Q: What does DFT (LDA) give for BiBaAsB2O7 (R3, rhombohedral) (remark: doubtful)?
A: The directionally averaged hole effective mass (harmonic mean) is 1.912 m_e.

Q: What does DFT-r2SCAN give for MgNi2FeN (P4/mmm, tetragonal)?
A: The lattice parameter a is 3.856 Å, the lattice constant c is 3.753 Å, the density is 6.295 g/cm^3, the mean nearest-neighbour (NN) spacing is 2.060 Å and the mean separation ⟨d⟩ between magnesium and its 12 closest neighbors is 2.702 Å.